DFT results

Task: estimate the r2SCAN result for In3MgBa [No. 119] (3 GPa).
Answer: change in volume -6.208 %

Q: What does HSE06 give for Al5In2As4P3 [No. 160] (2 GPa)?
A: The change in volume is -2.480 %.